| Compound | Symmetry | Case | Functional | Remark | Result |
|---|---|---|---|---|---|
| tetragonal Zn<sub>4</sub>Rh<sub>3</sub>Mn | P4/mmm | - | PBEsol+DMFT | - | highest long-lived on-site d-electron moment in the paramagnetic (PM) phase 3.415 μB; largest unscreened (instantaneous) d-shell local moment 3.556 μB |
| rhombohedral Zr<sub>5</sub>Hf<sub>3</sub>N<sub>8</sub> | R-3m | Ta at the Zr position (TaZr) (site 3 of 3), 1 in 10 | r²SCAN+SOC | - | DOS near E<sub>F</sub> (about ±0.4 eV) 0.302 states/eV per atom |
| tetragonal Zr<sub>4</sub>MgN<sub>5</sub> | I4/m | C at the N position (CN) (next to 2 Mg and 4 Zr), 1 in 15 | DFT-PBEsol | - | DOS near E<sub>F</sub> (about ±0.4 eV) 0.222 states/eV per atom |
| rhombohedral IrFe<sub>3</sub> | R-3m | neutral Fe-site vacancy (VFe), 32-atom cell | r²SCAN+rVV10 | - | DOS near E<sub>F</sub> (about ±0.4 eV) 0.530 states/eV per atom; spin polarization P close to the Fermi level -28.44 %; M<sub>tot</sub> per cell 72.98 μB; maximum atom-resolved spin moment 3.106 μB |
| trigonal Zn<sub>4</sub>Hg<sub>3</sub>CdS<sub>8</sub> | P3m1 | Al at the Zn position (AlZn) (site 2 of 4), 1 in 12 | DFT-PBEsol | - | energy of substitution 0.3 eV |
| monoclinic Zn<sub>3</sub>Cd<sub>2</sub>S<sub>2</sub>Te<sub>3</sub> | Cm | Ga at the Cd position (GaCd) (next to 4 Te), 1 in 6 | DFT-HSE06 | - | energy of substitution 1.0 eV |
| tetragonal GaRu | P4/mmm | In at the Ga position (InGa), under -1.5% of biaxial strain in the (001) plane, 12.5% In | PBEsol+DMFT | - | highest long-lived on-site d-electron moment in the paramagnetic (PM) phase 0.163 μB; largest unscreened (instantaneous) d-shell local moment 1.458 μB |
| tetragonal Sc<sub>2</sub>Y<sub>2</sub>Ge<sub>2</sub>N | I4/mmm | neutral C interstitial defect (C<sub>i</sub>), 35-atom cell | DFT-r2SCAN | - | DOS near E<sub>F</sub> (about ±0.4 eV) 0.476 states/eV per atom |
| tetragonal AlAuTa<sub>2</sub>(100) surface | I4/mmm | 5.8 Å film | DFT-HSE06 | - | DOS near E<sub>F</sub> (about ±0.2 eV) 0.598 states/eV per atom |
| trigonal Nb<sub>2</sub>CN(11-20) surface | P3m1 | 6.2 Å film | DFT-PBEsol | - | calculated energy band gap 0.0 eV |
| Fe6GaAl | P4/mmm | - | PBEsol+DMFT | - | highest long-lived on-site d-electron moment in the paramagnetic (PM) phase 1.778 μB; largest unscreened (instantaneous) d-shell local moment 2.319 μB |
| iridium (Ir) | - | Na on a lattice site (NaIr), 1 in 27 | optB88-vdW | - | DOS near E<sub>F</sub> (about ±0.4 eV) 0.970 states/eV per atom |
| tetragonal TaTi(001) surface | P4/nmm | 19.3 Å film | DFT (LDA) | - | electron work function 3.5 eV |
| MgCuSb | Cmc21 | neutral Li interstitial, 24-atom cell | DFT-HSE06 | - | DOS near E<sub>F</sub> (about ±0.4 eV) 0.147 states/eV per atom |
| trigonal Ag<sub>2</sub>LaLiP<sub>2</sub>(10-10) surface | P-3m1 | 3.7 Å film | DFT-HSE06 | doubtful: it includes the strain energy of another functional's geometry | surface energy per unit area 1.1 J m-2 |
| Sr<sub>2</sub>AsI | - | (11-20) thin film, about 9 Å thick (on the ordered crystal's own axes), with P for the outermost As | HSEsol | - | electron affinity χ 2.0 eV |